{"compound": "aqueous cleavage of the Ge-Ge bond of GeH3-GeH3 (a cluster model of germanium) by OH⁻ with N(CH3)4⁺", "system": "3 additional explicit water molecules, 1 M preassociated etchant, direct pathway without adduct formation", "method": "ωB97M-V/SMD//B3LYP-D4", "remark": "this method missed its lab check; the change with temperature is unreliable; a structure keeps a stray imaginary mode; ωB97M-V's barriers for Ge and SiGe are far above those from measured etch rates", "Gibbs free energy barrier at 80 °C (largest rise from the reactants or any preceding minimum) [kJ/mol]": 109.2, "base-10 logarithm of the per-bond Eyring rate in s⁻¹ at 80 °C and a pre-associated etchant concentration of 1 mol L⁻¹": -3.3}
{"compound": "bare 2×2 adatom–rest-atom reconstructed (111) face of Si", "system": "Si atom (in C3H9Si; bonded to 3 C, and to Si of the surface) of reacted SiMe3Cl (split into C3H9Si (on Si) and Cl (on Si)), adsorption density 0.65 nm⁻²", "method": "r²SCAN on r²SCAN+rVV10 geometries", "remark": "the real surface's full reconstruction is left out; other products may be lower", "Bader atomic charge q(Si) in the electronic ground state [e]": 2.33, "net Bader charge of the core-ionized silicon atom, core-hole charge included [e]": 1.03, "change in adsorbate Bader electron population from the ground state to the core-hole state (overestimates electron transfer)": 0.96}
{"compound": "gas-phase formation of Pt(NH2)2F4 and HF from Pt(NH2)F5 and NH3 by protonolysis", "method": "transition-state theory with Eckart tunneling on ωB97M-V//ωB97X-D3(BJ)", "remark": "this method missed its lab check on rates; needs a change of spin, so may be far slower; overstated, as the saddle lies below the reactants; a path in another spin may be far faster; strong spin-orbit coupling is left out", "log10 of the per-collision reaction probability at 100 °C for the triplet pathway in the high-pressure limit": -2.0, "log10 of the per-collision reaction probability at 200 °C for the triplet pathway in the high-pressure limit": -2.2, "log10 of the per-collision reaction probability at 300 °C for the triplet pathway in the high-pressure limit": -2.3, "log10 of the per-collision reaction probability at 400 °C for the triplet pathway in the high-pressure limit": -2.4}
{"compound": "amorphous indium gallium oxide with an atomic In:Ga ratio of 1:2", "system": "Ga atom (bonded to 5 O and 1 H; to 5 O without the defect; 1.87 Å from the defect) at interstitial H (charge -1; as H on metal; nearest metals Ga at 1.7 Å, Ga at 1.9 Å, In at 3.3 Å, Ga at 3.4 Å and Ga at 3.4 Å)", "method": "HSE06 on r²SCAN geometries", "remark": "such values missed their lab check; a learned potential made the glass; usually not the lowest form at this charge", "⁷¹Ga quadrupolar coupling constant C_Q [MHz]": -12.0}